| formula | symmetry | case | theory | remark | E_surf [J/m²] |
|---|---|---|---|---|---|
| MgScZrIr | F-43m, No. 216 | (110) surface plane, film 14.1 angstroms in thickness | r2SCAN | doubtful: the cells may differ in a second way, such as a distortion that only some of them made, so their differences needn't come from the stated change | 1.00 |
| AlBP2 | Pmn21 | (100) surface, 8.6 Å film | SCAN+rVV10 | doubtful: it includes the strain energy of another functional's geometry | 0.80 |
| BiTeS2O | P4/nmm, No. 129 | (100) surface plane, film 11.8 angstroms in thickness | LDA | doubtful: it includes the strain energy of another functional's geometry | 0.76 |
| Ag2CdGeSe3Te | Cm, No. 8 | (010) surface plane, film 8.4 angstroms in thickness | r2SCAN | - | 0.34 |
| TiTaAlN | P-6m2, No. 187 | (11-20) surface plane, film 6.0 angstroms in thickness | PBEsol | - | 2.50 |
| LaNiGe2 | Pnma, No. 62 | (001) surface plane, film 15.7 angstroms in thickness | r²SCAN+rVV10 | - | 1.44 |
| V2CuGa | P2_1/m, No. 11 | (010) surface plane, film 9.4 angstroms in thickness | PET-MAD-S 1.6 (machine-learned potential) | - | 2.07 |
| Au3Cu3Ga | P6_3/m, No. 176 | (0001) surface plane, film 11.2 angstroms in thickness | SevenNet-0 (machine-learned potential) | - | 0.74 |
| VNbCSn | P-6m2, No. 187 | (11-20) surface plane, film 6.3 angstroms in thickness | r2SCAN | - | 2.02 |
| ScPdAuZn | F-43m, No. 216 | (110) surface plane, film 6.8 angstroms in thickness | PET-OMAD-S (machine-learned potential) | - | 1.20 |
| Ir2Rh | I4_1/amd, No. 141 | (001) surface plane, film 17.2 angstroms in thickness | r2SCAN | - | 2.90 |
| Sr3BeN2O | P4/mmm, No. 123 | (110) surface plane, film 5.3 angstroms in thickness | HISS | doubtful: it includes the strain energy of another functional's geometry | 0.57 |
| CsGdTe4 | P4/nbm, No. 125 | (100) surface plane, film 6.8 angstroms in thickness | PBEsol+U+SOC | doubtful: it includes the strain energy of another functional's geometry | 0.39 |
| Pb4SnS5 | C2/m, No. 12 | (100) surface plane, film 12.0 angstroms in thickness | HSE06 | - | 0.28 |
| Ni4Au2Sn7 | C2/m, No. 12 | (100) surface plane, film 6.6 angstroms in thickness | WC | doubtful: it includes the strain energy of another functional's geometry | 1.11 |
| FrK2H3 | P-3m1, No. 164 | (11-20) surface plane, film 6.2 angstroms in thickness | PET-MAD-S 1.6+D3(BJ) (machine-learned potential) | - | 0.32 |